DFT results

Calculations on a BaSr/SiO2 gate stack with r2SCAN meta-GGA (remark: a learned potential made the glass) yield an effective workfunction Φ_eff of 2.878 eV and a vacuum work function of the separated metal slab of 2.371 eV. Calculations on the CaSi/4H-SiC(000-1) metal-semiconductor junction with r2SCAN meta-GGA yield an interfacial energy γ of 1.87 J/m^2. Calculations on a crystalline Os/HfO2 gate stack, with 4.5 O/nm² at the interface with r2SCAN with HSE06 band edges (remark: a learned potential made the glass; doubtful) yield an E_F − E_v at the interface of 2.865 eV. Calculations on Zr3Ta on amorphous ZrO2 with r2SCAN meta-GGA (remark: a learned potential made the glass; this method failed a lab check: effective work function on HfO₂) yield an effective workfunction Φ_eff of 3.712 eV. Calculations on C2/c BiVO4(010) on R-3m Bi2Te2S(0001) with r2SCAN+rVV10 yield a work of separation of 0.31 J/m^2, a shortest distance across the interface of 3.12 Å and an interfacial dipole of 0.35 eV. With r2SCAN+rVV10, we obtain for AcBr3(10-11) [P6_3/m] with a VH2(110) [Fm-3m] overlayer a shortest distance across the interface of 2.50 Å and an interfacial dipole of -0.66 eV. Calculations on CoSi2 on CdSe(10-10) with r2SCAN meta-GGA yield an interfacial energy γ of 1.71 J/m^2. Calculations on Pb(111) on SnO2(100) (rutile structure) with r2SCAN+rVV10 (remark: this method failed a lab check: a work of adhesion's change between two substrates) yield a work of separation of 0.68 J/m^2, a work of adhesion W_ad (at most 2γ_metal) of 0.68 J/m^2 and a θ_c of 62 degrees. With r2SCAN+rVV10, we obtain for CdZnTe2(100) [P-4m2] [zincblende (110)] with a Pt2Ge3(100) [Pnma] overlayer a shortest distance across the interface of 2.64 Å and an interfacial dipole of -0.12 eV. Calculations on largely disordered CuTi on amorphous ZrO2 with 4.5 O/nm² between them with r2SCAN meta-GGA (remark: a learned potential made the glass) yield a vacuum work function of the separated metal slab of 4.039 eV. Calculations on the Ta5As4/3C-SiC(100) metal-semiconductor junction with r2SCAN meta-GGA yield an interfacial energy γ of 2.53 J/m^2. Calculations on P-3m1 La2O2S(01-11) on P21/c Ba2Bi2O5(100) with r2SCAN+rVV10 with HSE06 band edges yield a ΔE_v (La2O2S relative to Ba2Bi2O5) of 0.10 eV and a ΔE_c (La2O2S relative to Ba2Bi2O5) of 1.45 eV.